Simulation summary

- baddeleyite-type TiO2 [P21/c], Ta on Ti's site: hybrid DFT (HSE06) (remark: further charges may be stable) transition level above valence band (+1/0) 3.53 eV, transition level below conduction band (+1/0) 0.30 eV
- Ta3N5 [Cmcm], Sn on Ta's site, site 8f at 0 0.13 0.56: r2SCAN with HSE06 band edges transition level above valence band (+3/-1) 0.43 eV, transition level below conduction band (+3/-1) 1.80 eV